{"compound": "low-density non-crystalline InGaZnO4 (mass density 4.75 g/cm³)", "system": "Zn atom (bonded to 4 O; 2.81 Å from the defect) at an O vacancy holding two H (charge +2; as one H on metal and a hydroxyl; the missing O was bonded to 1 Ga and 2 Zn; nearest metals Ga at 1.8 Å, Zn at 2.5 Å, Zn at 2.8 Å, In at 3.1 Å and Ga at 3.7 Å)", "method": "HSE06 on r²SCAN geometries", "remark": "such values missed their lab check; a learned potential made the glass", "⁶⁷Zn NMR quadrupolar coupling parameter C_Q [MHz]": 25.9}
{"compound": "In-Ga-Zn oxide (amorphous, 5:1:6 metal atomic ratio)", "system": "Zn atom (bonded to 4 O; to 5 O without the defect; 3.85 Å from the defect) at an O vacancy holding two H (charge +2; as one H on metal and a hydroxyl; the missing O was bonded to 1 In, 1 Ga and 1 Zn; nearest metals Zn at 1.7 Å, Ga at 2.0 Å, In at 2.8 Å, Zn at 3.3 Å and Zn at 3.3 Å)", "method": "HSE06 on r²SCAN geometries", "remark": "such values missed their lab check; a learned potential made the glass; the sign means little, as η is near 1", "⁶⁷Zn NMR quadrupolar coupling parameter C_Q [MHz]": -15.0}
{"compound": "a-GaZnO (Ga:Zn = 1:2)", "system": "Zn atom (bonded to 4 O; 2.89 Å from the defect) at interstitial H (charge +1; as a hydroxyl; nearest metals Zn at 2.5 Å, Zn at 2.5 Å, Zn at 2.7 Å, Zn at 2.9 Å and Zn at 3.2 Å)", "method": "LAK on r²SCAN geometries", "remark": "such values missed their lab check; a learned potential made the glass; includes a lasting rearrangement of the glass", "⁶⁷Zn NMR quadrupolar coupling parameter C_Q [MHz]": 33.8}
{"compound": "amorphous In-Zn oxide (In:Zn = 1:3)", "system": "Zn atom (bonded to 4 O at 1.96 to 2.02 Å), defect-free, quenched sample 4", "method": "r²SCAN with semicore states", "remark": "such values missed their lab check; a learned potential made the glass", "⁶⁷Zn NMR quadrupolar coupling parameter C_Q [MHz]": 12.0}